Calculated properties

Calculations on a 5-layer stack of WSe2 in AbA CaC BcB CaC AcA stacking (anion positions in capital letters, lowest atomic plane first) with r2SCAN+rVV10 (remark: not checked against measurements) yield an absolute Γ-point VBM position (referenced to the vacuum above) of -5.079 eV, a share of the VBM partial charge density in layer 1 from the bottom of 9 %, a share of the VBM partial charge density in layer 2 from the bottom of 30 %, a share of the VBM partial charge density in layer 3 from the bottom of 32 %, a share of the VBM partial charge density in layer 4 from the bottom of 23 % and a share of the VBM partial charge density in layer 5 from the bottom of 6 %.